Task: estimate the WC result for InLa₃C (No. 221).
Answer: density of states within about 0.2 eV of the Fermi level 0.739 states/eV per atom

Q: What does DFT (PBEsol) give for MoWSn₂S₈ (No. 25)?
A: The volume is 19.5 Å³/atom.